Calculated properties

1. Ba2TlVO6 (I4/m, no. 87): HSE06 hybrid DFT (remark: doubtful) volume per atom 13.8 A^3/atom
2. ZrTa2Rh9 (P-3m1, no. 164): r2SCAN+rVV10 volume per atom 14.5 A^3/atom